DFT results

a LaSnSe(100) slab [P4/nmm, No. 129] (16.7 Å thin film) was studied in r2SCAN (remark: doubtful), where its average DOS within approximately ±0.2 eV of the Fermi level equals 0.400 states/eV per atom.
A (010) slab of Ca₂AlSi (roughly 11 angstroms thick, using the ordered phase's crystallographic axes, outermost calcium atoms replaced by strontium) was studied in PBEsol, where its average DOS within approximately ±0.2 eV of the Fermi level equals 0.519 states/eV per atom.
a TiCuAl(112̄0) slab [P6̄m2, No. 187] (6.3 Å thin film) was studied in vdW-DF-C09, where its average DOS within approximately ±0.2 eV of the Fermi level equals 1.026 states/eV per atom.
Within HSE06, a Rh₅Pt₂(100) slab [I4/mmm, No. 139] (4.0 Å thin film) is found to have an average DOS within approximately ±0.2 eV of the Fermi level of 0.939 states/eV per atom.